Formula; Space group; System; Method; Remark; Result; experimental value
V5Cr4Ru; P4/mmm; spin-unpolarized; r2SCAN meta-GGA; -; "shear modulus G 69.3 GPa; Young's modulus E 190 GPa"; -
BaCd; Pm-3m; -; r2SCAN meta-GGA; -; "density 5.45 g/cc; energy above the convex hull of competing phases -22 meV per atom; cohesive energy Ec 1.90 eV atom⁻¹; DOS(EF) 0.71 per eV per atom"; -
alpha-tellurium(IV) oxide; P41212; -; r2SCAN meta-GGA; -; "density 5.86 g/cc; energy above the convex hull of competing phases -63 meV per atom; cohesive energy Ec 3.71 eV atom⁻¹"; density 6 g/cm³ (α (paratellurite), single crystal), cohesive energy 241.8 kcal/mol
Ba2CuMn2F14; C2/c; -; r2SCAN+U; the magnetic order is undecided; "maximum local magnetic moment 2.46 Bohr magnetons; magnetisation μ0M 0.22 T; energy of the lowest non-ferromagnetic order relative to the ferromagnetic state -2 meV per magnetic atom"; -
Cu(AsF6)F; Imma; -; r2SCAN+U; -; incompressibility 19 GPa; -
CaN2; I4/mmm; -; r2SCAN meta-GGA; -; "density 2.92 g/cc; energy above the convex hull of competing phases -71 meV per atom; cohesive energy Ec 4.53 eV atom⁻¹; DOS(EF) 0.09 per eV per atom"; -
TbCuGe; P63mc; -; r2SCAN meta-GGA; -; "density 8.55 g/cc; energy above the convex hull of competing phases -60 meV per atom; DOS(EF) 0.22 per eV per atom"; -
AgPbF6; P-1; -; r2SCAN meta-GGA; -; V/N 15.3 Å^3/atom; -
ordered InSb0.25As0.75; P-43m; -; r2SCAN+rVV10; -; "shear modulus G 26 GPa; Young's modulus E 68 GPa"; -
Ba3Gd2O7; I4/mmm; -; r2SCAN meta-GGA; -; formation energy -2.91 eV atom⁻¹; -
Li2WTcO6; R3; -; r2SCAN+U; -; "maximum local magnetic moment 1.57 Bohr magnetons; magnetisation μ0M 0.00 T; energy of the lowest non-ferromagnetic order relative to the ferromagnetic state -55.5 meV per magnetic atom"; -
Ga2Si2O7; C2/c; -; r2SCAN meta-GGA; -; calculated minimum direct energy gap 4.70 eV; -
Ba4OF6; P-42m; -; r2SCAN meta-GGA; -; "shear modulus G 22 GPa; Young's modulus E 57 GPa"; -
Ni2TiO4 (nickel orthotitanate); Fd-3m; -; r2SCAN+U; -; calculated minimum direct energy gap 3.61 eV; -
DyFe4Si2; Pnnm; -; r2SCAN meta-GGA; -; "density 7.41 g/cc; energy above the convex hull of competing phases 20 meV per atom; DOS(EF) 0.42 per eV per atom"; -
Ti3C2S; P63/mmc; -; r2SCAN meta-GGA; -; incompressibility 208 GPa; -